PET-OMat-S (machine-learned potential) run on Ta2MoSi6 (C222) (remark: without LO-TO splitting) finished: highest optical phonon frequency at Γ = 415 cm⁻¹
HSE06 hybrid DFT run on Ir2ZrSc (P4/mmm) (remark: without LO-TO splitting) finished: highest optical phonon frequency at Γ = 306 cm⁻¹
r2SCAN meta-GGA run on AlLa2Mg (P4/mmm) finished: calculated bandgap energy = 0.00 eV
r²SCAN+D3(BJ)-ATM run on Ag2PdTi3 (P4/mmm) finished: near-Fermi-level density of states (DOS, window half-width ≈ 0.2 eV) = 0.842 states/eV per atom, spin polarization near the Fermi level = 12.12 %, maximum site-projected spin moment = 0.886 μ_B
r2SCAN meta-GGA run on CsKSbH (P3m1) finished: conduction-band effective mass = 0.33 m₀
AM05 run on CaGa2Si2 (P-3m1), on the lattice of LaGa2Si2 finished: near-Fermi-level density of states (DOS, window half-width ≈ 0.2 eV) = 0.327 states/eV per atom
HSE06+D3(BJ) run on Ge2STeSe2 (Cm) finished: E_f = -0.21 eV atom⁻¹
PET-OMat-S (machine-learned potential) run on Sc2CuLiSe4 (I-42m) finished: lowest optical-branch frequency at the BZ center (negative for an imaginary mode) = 58.31 cm⁻¹
DFT (PBEsol) run on ordered PbSnSe0.5Te1.5 (R-3m) finished: lowest optical-branch frequency at the BZ center (negative for an imaginary mode) = 34.40 cm⁻¹
DFT (PBEsol) run on Ti3CuRh2 (Cmmm), lattice fixed to that of Rh2CuAl3 (remark: without LO-TO splitting) finished: highest optical phonon frequency at Γ = 315 cm⁻¹
DFT (PBEsol) run on CaAs2 (Cmcm) finished: average volume per atom = 21.4 Å3/atom
r²SCAN+D3(BJ) run on ordered Ba0.5Ca0.5N2 (C2) finished: near-Fermi-level density of states (DOS, window half-width ≈ 0.2 eV) = 0.463 states/eV per atom
RPA@r²SCAN run on Ti2YS (R3m) finished: E_f = -0.64 eV atom⁻¹
HSE06 hybrid DFT run on InAuZr4 (P2/m) finished: calculated bandgap energy = 0.00 eV
DFT (PBEsol) run on ZnHg2Pb2S5 (I-4m2) finished: lowest optical-branch frequency at the BZ center (negative for an imaginary mode) = -39.85 cm⁻¹
r²SCAN+rVV10 run on InV2 (I4/mmm), uniaxially strained by +3% along [001] finished: near-Fermi-level density of states (DOS, window half-width ≈ 0.2 eV) = 0.627 states/eV per atom, Fermi-surface average of vF = 3.887 10⁵ m/s, isotropically averaged Drude plasma energy = 4.203 eV, free-carrier plasma energy in the ab plane = 4.950 eV, Drude plasma frequency for light polarized along c = 2.001 eV, ρ0λ averaged over transport directions = 12.42 10⁻¹⁶ Ω m²
HSE06 hybrid DFT run on Zr5Te (Cmmm), pressure: 8 GPa finished: calculated bandgap energy = 0.00 eV
r2SCAN meta-GGA run on ordered Zr0.25Ti0.75TaSi (I4mm) finished: near-Fermi-level density of states (DOS, window half-width ≈ 0.4 eV) = 0.491 states/eV per atom, Γ-point frequency of the computational cell's topmost phonon branch = 403.9 cm⁻¹, mixing energy relative to ZrTaSi and TiTaSi in the P4/nmm structure = 14.06 meV/atom
DFT-LDA run on Ca4TeO3 (Pm-3m) finished: bulk modulus B = 75 GPa
r2SCAN meta-GGA run on Ba4Hf3ZrO12 (P4/mmm) finished: average volume per atom = 14.7 Å3/atom
HSE06 hybrid DFT run on Ba2MgF6 (I4/mmm) finished: calculated lowest direct bandgap = 9.046 eV
r2SCAN meta-GGA run on Fe2MnRu6Nb3 (Immm) finished: density = 9.935 g/cm3, average nearest-neighbor distance = 2.657 Å, lattice parameter a = 4.359 Å, unit-cell parameter b = 6.168 Å, unit cell dimension c = 13.08 Å, average distance from Fe to its 8 nearest neighbors = 2.658 Å
r2SCAN meta-GGA run on ordered AgNiAs0.5P0.5 (P4mm) finished: E_f = -0.09 eV atom⁻¹
DFT (PBEsol) run on rhombohedral barium bismuthate, shear strain of +1.12% between the [1-100] and [0001] directions (remark: doubtful: the cells may differ in a second way, such as a distortion that only some of them made, so their differences needn't come from the stated change) finished: lowest optical-branch frequency at the BZ center (negative for an imaginary mode) = 48.32 cm⁻¹